Simulation summary

Task: estimate the DFT (r2SCAN) result for a neutral Ge-on-Al antisite (next to 6 Al and 8 Co) in Co4Al3Ge (Pmmm) (32-atom cell).
Answer: avg. 1NN radial relaxation around the defect (+ outward, − inward) -0.001 Å and max. displacement of host atoms 0.041 Å

Q: What does DFT (r2SCAN) give for a neutral Sc vacancy (next to 3 As, 2 S and 1 Se) in Sc4As2SeS (P2/m) (32-atom cell)?
A: The avg. 1NN radial relaxation around the defect (+ outward, − inward) is 0.022 Å and the max. displacement of host atoms is 0.097 Å.

Task: estimate the DFT (r2SCAN) result for a neutral Ti-on-Cu antisite in CuTiO3 (P-1) (30-atom cell).
Answer: avg. 1NN radial relaxation around the defect (+ outward, − inward) -0.056 Å and max. displacement of host atoms 0.388 Å

Task: estimate the DFT (r2SCAN) result for the In_Ag⁰ defect (site 1 of 3) in Sr₂Ag₄In₃Al (No. 115) (30-atom supercell).
Answer: avg. 1NN radial relaxation around the defect (+ outward, − inward) 0.118 Å and max. displacement of host atoms 0.132 Å

Task: estimate the DFT (r2SCAN) result for the V_F⁰ defect (site 3 of 3) in MgCoF₅ (No. 15) (28-atom supercell) (remark: not the ground state).
Answer: avg. 1NN radial relaxation around the defect (+ outward, − inward) 0.201 Å and max. displacement of host atoms 0.697 Å

Task: estimate the DFT (r2SCAN) result for the V_As⁰ defect (site 1 of 3) in In₄GaAs₅ (No. 119) (30-atom supercell).
Answer: avg. 1NN radial relaxation around the defect (+ outward, − inward) -0.300 Å and max. displacement of host atoms 0.306 Å

Task: estimate the DFT (r2SCAN) result for the Cu_Pt⁰ defect in Pt₂NiCu₅ (No. 47) (32-atom supercell).
Answer: avg. 1NN radial relaxation around the defect (+ outward, − inward) -0.036 Å and max. displacement of host atoms 0.041 Å

Task: estimate the DFT (r2SCAN) result for a neutral B vacancy in BaYB12 (Fm-3m) (56-atom cell).
Answer: avg. 1NN radial relaxation around the defect (+ outward, − inward) 0.019 Å and max. displacement of host atoms 0.343 Å

Q: What does DFT (r2SCAN) give for a neutral Mo vacancy (site 2 of 4) in TaMo15 (Pm-3m) (32-atom cell)?
A: The avg. 1NN radial relaxation around the defect (+ outward, − inward) is -0.015 Å and the max. displacement of host atoms is 0.035 Å.

Task: estimate the DFT (r2SCAN) result for the V_As⁰ defect (next to 4 Pd, 2 Ti and 2 Zr) in HfZrTiPd₄As₄ (No. 1) (33-atom supercell).
Answer: avg. 1NN radial relaxation around the defect (+ outward, − inward) -0.063 Å and max. displacement of host atoms 0.297 Å

Task: estimate the DFT (r2SCAN) result for a neutral Au vacancy in AuSnSb (P3m1) (27-atom cell) (remark: doubtful: the cell, or its vacuum, may be too small for this result).
Answer: avg. 1NN radial relaxation around the defect (+ outward, − inward) 0.138 Å and max. displacement of host atoms 0.512 Å

Q: What does DFT (r2SCAN) give for the Ge_Ni⁰ defect in Sr₃Ni₄Ge₄ (No. 217) (33-atom supercell)?
A: The avg. 1NN radial relaxation around the defect (+ outward, − inward) is 0.127 Å and the max. displacement of host atoms is 0.276 Å.

Q: What does DFT (r2SCAN) give for the V_Co⁰ defect (next to 6 Co) in Ta₄Co₇Ag (No. 166) (36-atom supercell)?
A: The avg. 1NN radial relaxation around the defect (+ outward, − inward) is -0.063 Å and the max. displacement of host atoms is 0.071 Å.

Q: What does DFT (r2SCAN) give for the V_Mg⁰ defect in MgCd₂ZnO₄ (No. 1) (32-atom supercell)?
A: The avg. 1NN radial relaxation around the defect (+ outward, − inward) is 0.282 Å and the max. displacement of host atoms is 0.359 Å.

Q: What does DFT (r2SCAN) give for the Sb_Al⁰ defect (site 4 of 4) in Al₃P₂Sb (No. 115) (48-atom supercell)?
A: The avg. 1NN radial relaxation around the defect (+ outward, − inward) is 0.256 Å and the max. displacement of host atoms is 0.257 Å.

Q: What does r2SCAN+D3(BJ) give for the Vac_Br⁰ defect in VBr₂ (No. 164) (27-atom supercell) (remark: not the ground state)?
A: The avg. 1NN radial relaxation around the defect (+ outward, − inward) is -0.030 Å and the max. displacement of host atoms is 0.085 Å.

Task: estimate the DFT (r2SCAN) result for the C_Mo⁰ defect in MoSiC₂ (No. 160) (28-atom supercell).
Answer: avg. 1NN radial relaxation around the defect (+ outward, − inward) -0.215 Å and max. displacement of host atoms 0.341 Å

Q: What does DFT (r2SCAN) give for the V_As⁰ defect (site 2 of 4) in In₂Al₃PAs₄ (No. 44) (30-atom supercell)?
A: The avg. 1NN radial relaxation around the defect (+ outward, − inward) is -0.233 Å and the max. displacement of host atoms is 0.548 Å.

Task: estimate the DFT (r2SCAN) result for the V_Al⁰ defect (site 2 of 2) in Sc₁₂GaAl₃ (No. 123) (32-atom supercell).
Answer: avg. 1NN radial relaxation around the defect (+ outward, − inward) 0.059 Å and max. displacement of host atoms 0.092 Å

Q: What does DFT (r2SCAN) give for the As_P⁰ defect (site 2 of 7) in In₇AlP₇As (No. 6) (32-atom supercell)?
A: The avg. 1NN radial relaxation around the defect (+ outward, − inward) is 0.052 Å and the max. displacement of host atoms is 0.076 Å.

Task: estimate the DFT (r2SCAN) result for a neutral Ga vacancy (site 5 of 7) in InGa7P2As6 (P1) (32-atom cell).
Answer: avg. 1NN radial relaxation around the defect (+ outward, − inward) -0.047 Å and max. displacement of host atoms 0.320 Å

Task: estimate the DFT (r2SCAN) result for the V_Sb⁰ defect (site 2 of 3) in In₇As₂Sb₅ (No. 12) (42-atom supercell).
Answer: avg. 1NN radial relaxation around the defect (+ outward, − inward) 0.138 Å and max. displacement of host atoms 0.168 Å

Task: estimate the DFT (r2SCAN) result for the V_Ge⁰ defect in SrNiSn₂Ge (No. 107) (25-atom supercell).
Answer: avg. 1NN radial relaxation around the defect (+ outward, − inward) 0.251 Å and max. displacement of host atoms 0.251 Å

Q: What does DFT (r2SCAN) give for the V_Cu⁰ defect (12-fold site) in Ag₂Cu (No. 164) (36-atom supercell)?
A: The avg. 1NN radial relaxation around the defect (+ outward, − inward) is -0.038 Å and the max. displacement of host atoms is 0.097 Å.

Task: estimate the DFT (r2SCAN) result for the Mg_Hf⁰ defect (site 1 of 2) in MgHf₄S₈ (No. 12) (26-atom supercell).
Answer: avg. 1NN radial relaxation around the defect (+ outward, − inward) 0.014 Å and max. displacement of host atoms 0.091 Å

Q: What does DFT (r2SCAN) give for a neutral Te-on-Au antisite in K5AuO2Te (P4/mmm) (36-atom cell)?
A: The avg. 1NN radial relaxation around the defect (+ outward, − inward) is 0.110 Å and the max. displacement of host atoms is 0.110 Å.

Task: estimate the DFT (r2SCAN) result for a neutral Si-on-Pd antisite (11-fold site) in SrPd6Si4 (P-6m2) (33-atom cell).
Answer: avg. 1NN radial relaxation around the defect (+ outward, − inward) 0.019 Å and max. displacement of host atoms 0.070 Å

Q: What does DFT (PBEsol) give for a neutral Zn vacancy (site 2 of 6) in MgZn6Te7 (R3m) (42-atom cell)?
A: The avg. 1NN radial relaxation around the defect (+ outward, − inward) is -0.196 Å and the max. displacement of host atoms is 0.346 Å.

Task: estimate the DFT (r2SCAN) result for the V_Cs⁰ defect (4-fold site) in anticotunnite Cs₂S (48-atom supercell).
Answer: avg. 1NN radial relaxation around the defect (+ outward, − inward) 0.161 Å and max. displacement of host atoms 0.357 Å

Q: What does hybrid DFT (HSE06) give for the V_Se⁰ defect (site 2 of 3) in Cd₅S₂Se₃ (No. 8) (30-atom supercell)?
A: The avg. 1NN radial relaxation around the defect (+ outward, − inward) is -0.324 Å and the max. displacement of host atoms is 0.636 Å.

Q: What does DFT (r2SCAN) give for the Ca_Ge⁰ defect in Ca₂GeP₂ (No. 36) (30-atom supercell)?
A: The avg. 1NN radial relaxation around the defect (+ outward, − inward) is 0.116 Å and the max. displacement of host atoms is 0.577 Å.

Q: What does DFT (r2SCAN) give for the V_Sc⁰ defect (8-fold site) in Sc₃Pt₂Au (No. 123) (24-atom supercell)?
A: The avg. 1NN radial relaxation around the defect (+ outward, − inward) is 0.083 Å and the max. displacement of host atoms is 0.214 Å.